First-principles data

crystal	system	method	remark	solute segregation energy, referenced to a substitutional site in bulk Cu (negative values favour segregation) [eV]
magnesium solute at the Σ7 CSL symmetric tilt boundary (321)[-111] in fcc copper	X_Cu substitutional at the GB, distance to GB plane 0.5 Å, one X atom per 0.96 nm²	r²SCAN	this method missed its lab check	-0.31